HfTiAu2 intermetallic [P4mm, #99]
functional: r2SCAN
a-axis lattice constant: 3.415 angstrom
c lattice constant: 6.197 angstrom
calculated density: 14.25 g cm⁻³
average nearest-neighbor distance ⟨dNN⟩: 2.788 angstrom
minimum distance from Hf to its nearest neighbors: 2.828 angstrom
longest Hf–neighbour distance in the first coordination sphere: 3.415 angstrom